DFT results

## amorphous Ta2O5 with 4.7 OH per 100 Å² of surface, reaction O-[C5H13O2Si]* + HfCl4 → O-HfCl3* + [C5H13O2Si]Cl at a full inhibitor layer of trimethoxy(propyl)silane (bound by Si(nPr)(OMe)3 + H* → SiC5H13O2* + CH4O; 1.6 per nm²), less one molecule per cell,, 1.27 nm² supercell
r2SCAN+rVV10 results
remark: one patch of a glass that a learned potential made; the slab has a lower form
Bader charge of the reacting O atom at the transition state: -1.44 e
Bader charge of the reacting Si atom at the transition state: 3.13 e
Bader charge of the reacting Hf atom at the transition state: 2.59 e
Bader charge of the reacting Cl atom at the transition state: -0.73 e

## wurtzite CoO(0001) with 5.7 bridging OH per nm² (a model of cobalt's native oxide), reaction O-H* + HfCl4 → O-HfCl3* + HCl, 1.40 nm² cell
r2SCAN+rVV10 results
remark: other bonds change too; the saddle covers only an earlier part of the step; the saddle covers only part of the step
Bader charge of the reacting O atom at the transition state: -1.30 e
Bader charge of the reacting H atom at the transition state: 0.60 e
Bader charge of the reacting Hf atom at the transition state: 2.56 e
Bader charge of the reacting Cl atom at the transition state: -0.75 e

## amorphous TiO2 with 4.1 OH per nm², reaction O-H* + HfCp2Me2 → O-Hf(C5H5)2Me* + CH4 (HfCp2Me2 = bis(cyclopentadienyl)dimethylhafnium), 1.46 nm² cell
r2SCAN+rVV10 results
remark: one patch of a glass that a learned potential made
Bader charge of the reacting O atom at the transition state: -1.08 e
Bader charge of the reacting H atom at the transition state: 0.44 e
Bader charge of the reacting Hf atom at the transition state: 2.18 e
Bader charge of the reacting C atom at the transition state: -0.46 e

## clean Ru(0001) surface, reaction RuO4 → RuO3* + O* at a full inhibitor layer of trimethoxy(propyl)silane (bound by Si(nPr)(OMe)3 → SiC6H15O3* + ½ H2; 1.9 per nm²), less one molecule per cell,, 1.57 nm² supercell
r2SCAN+rVV10 results
remark: an unconfirmed saddle
Bader charge of the reacting O atom at the transition state: -0.98 e

## amorphous HfO2 with 6.7 OH per 100 Å² of surface, reaction OH* + ethanedithiol → C2H5S2* + H2O (ethanedithiol = 1,2-ethanedithiol), 1.19 nm² supercell
r2SCAN+rVV10 results
remark: one patch of a glass that a learned potential made
Bader charge of the reacting O atom at the transition state: -1.25 e
Bader charge of the reacting S atom at the transition state: -0.46 e
Bader charge of the reacting H atom at the transition state: 0.43 e

## dried amorphous SiO2, with strained, exposed Si and 1.4 free OH per nm², reaction SiH4 → SiH3* + H* (opening one of the surface's Si-O bonds), 1.45 nm² cell
r2SCAN+rVV10 results
remark: one patch of a glass that a learned potential made; the slab has a lower form
Bader charge of the reacting O atom at the transition state: -1.68 e
Bader charge of the reacting H atom at the transition state: -0.75 e

## amorphous Al2O3 with 7.2 OH per nm², reaction Mo(CO)6 → Mo(CO)5* + CO at a full inhibitor layer of 1,3-dimethylimidazol-2-ylidene (bound by IMe → IMe*; 0.9 per nm²), 1.11 nm² cell
r2SCAN+rVV10 results
remark: one patch of a glass that a learned potential made; the slab has a lower form
Bader charge of the reacting O atom at the transition state: -1.35 e
Bader charge of the reacting Mo atom at the transition state: 1.47 e
Bader charge of the reacting C atom at the transition state: 1.14 e

## clean Pt(111) surface, reaction [C2H5O]* + Ru(tmm)(CO)3 → [C2H5O]Ru(tmm)(CO)2* + CO (Ru(tmm)(CO)3 = tricarbonyl(trimethylenemethane)ruthenium) at a full inhibitor layer of ethanol (bound by EtOH → C2H5O* + ½ H2; 4.2 per nm²), less one molecule per cell,, 1.67 nm² supercell
r2SCAN+rVV10 results
Bader charge of the reacting O atom at the transition state: -1.17 e
Bader charge of the reacting Ru atom at the transition state: 0.94 e
Bader charge of the reacting C atom at the transition state: 1.17 e

## OH-terminated a-WO3 (4.1 OH/nm²) as a model for tungsten native oxide, reaction O-H* + Ru(tmm)(CO)3 → O-Ru(CO)3(tmm·H)* (Ru(tmm)(CO)3 = tricarbonyl(trimethylenemethane)ruthenium) at a full inhibitor layer of butylphosphonic acid (bound by BuPO3H2 + OH* → PC4H10O3* + H2O; 1.4 per nm²), 1.46 nm² supercell
r2SCAN+rVV10 results
remark: one patch of a glass that a learned potential made
Bader charge of the reacting O atom at the transition state: -0.97 e
Bader charge of the reacting H atom at the transition state: 0.34 e
Bader charge of the reacting Ru atom at the transition state: 0.95 e
Bader charge of the reacting C atom at the transition state: -0.25 e

## clean (100) surface of TiN, reaction [C4H9O3P]H* + HfCl4 → [C4H9O3P]HfCl3* + HCl at a full inhibitor layer of butylphosphonic acid (bound by BuPO3H2 → PC4H10O3* + ½ H2; 5.6 per nm²), less one molecule per cell,, 1.78 nm² supercell
r2SCAN+rVV10 results
remark: an unconfirmed saddle
Bader charge of the reacting O atom at the transition state: -1.45 e
Bader charge of the reacting H atom at the transition state: 0.45 e
Bader charge of the reacting Hf atom at the transition state: 2.47 e
Bader charge of the reacting Cl atom at the transition state: -0.46 e

## hydroxylated m-ZrO2(-111) surface (4.5 bridging OH/nm²), reaction [C4H10O3P]H* + HfCl4 → [C4H10O3P]HfCl3* + HCl at a full inhibitor layer of butylphosphonic acid (bound by BuPO3H2 + OH* → PC4H10O3* + H2O; 4.5 per nm²), 1.33 nm² supercell
r2SCAN+rVV10 results
remark: an unconfirmed saddle; the reference layer relaxed to a lower form
Bader charge of the reacting O atom at the transition state: -1.43 e
Bader charge of the reacting H atom at the transition state: 0.50 e
Bader charge of the reacting Hf atom at the transition state: 2.48 e
Bader charge of the reacting Cl atom at the transition state: -0.52 e

## model Ru native oxide: disordered RuO2 overlayer on Ru(0001), 3.8 OH per nm², reaction O-H* + MoOF4 → O-MoOF3* + HF, 1.57 nm² supercell
r2SCAN+rVV10 results
remark: one patch of a glass that a learned potential made
Bader charge of the reacting O atom at the transition state: -1.04 e
Bader charge of the reacting H atom at the transition state: 0.69 e
Bader charge of the reacting Mo atom at the transition state: 2.89 e
Bader charge of the reacting F atom at the transition state: -0.74 e

## β-Si3N4(0001) with mixed OH/NH termination (6.0 and 6.0 groups per nm², respectively), reaction O-H* + Mo(cht)(CO)3 → O-Mo(CO)3(cht·H)* (Mo(cht)(CO)3 = tricarbonyl(cycloheptatriene)molybdenum), 1.50 nm² supercell
r2SCAN+rVV10 results
remark: the slab has a lower form
Bader charge of the reacting O atom at the transition state: -1.46 e
Bader charge of the reacting H atom at the transition state: 0.43 e
Bader charge of the reacting Mo atom at the transition state: 1.48 e
Bader charge of the reacting C atom at the transition state: -0.15 e

## clean W(110) surface, reaction [C2H3O2]* + Mo(CO)6 → [C2H3O2]Mo(CO)5* + CO at a full inhibitor layer of acetic acid (bound by AcOH → C2H3O2* + ½ H2; 7.4 per nm²), 1.48 nm² supercell
r2SCAN+rVV10 results
Bader charge of the reacting O atom at the transition state: -1.26 e
Bader charge of the reacting Mo atom at the transition state: 1.43 e
Bader charge of the reacting C atom at the transition state: 1.14 e

## Cu2O(100) with 5.6 bridging OH per nm² (a model of copper's native oxide), reaction O-H* + MoCl5 → O-MoCl4* + HCl at a full inhibitor layer of bis(dimethylamino)dimethylsilane (bound by SiMe2(NMe2)2 + H* → SiC4H12N* + C2H7N; 1.4 per nm²), 1.43 nm² cell
r2SCAN+rVV10 results
remark: an unconfirmed saddle
Bader charge of the reacting O atom at the transition state: -1.13 e
Bader charge of the reacting H atom at the transition state: 0.51 e
Bader charge of the reacting Mo atom at the transition state: 1.89 e
Bader charge of the reacting Cl atom at the transition state: -0.61 e